The (010) surface of MgCd2Hg2Te5 [Imm2] (9.2 Å film) was studied in DFT-PBEsol, where its theoretical electronic band gap equals 1.13 eV. A Ga_{Au} center in Au3Cu2Zn3 [P-62m] (site fraction 1/9) was studied in DFT-r2SCAN, where its unit-cell parameter a equals 7.059 Å, its cell length c equals 2.822 Å, its mean dopant–neighbour distance over the 12 closest atoms equals 2.720 Å and its per-atom volume change ΔV/V_0 equals -0.802 %. the YScAs(101) surface [P4/nmm] (7.2 Å slab) was studied in DFT-PBEsol, where its average DOS within approximately ±0.2 eV of the Fermi level equals 1.274 states/eV per atom. Within DFT-r2SCAN, an Ag_{Ir} center in Ir4Cu [I4/m] (Ag doping level: 3.12%) is found to have a unit-cell parameter a of 6.015 Å, a cell length c of 3.818 Å, a mean dopant–neighbour distance over the 12 closest atoms of 2.730 Å and a per-atom volume change ΔV/V_0 of 0.429 %.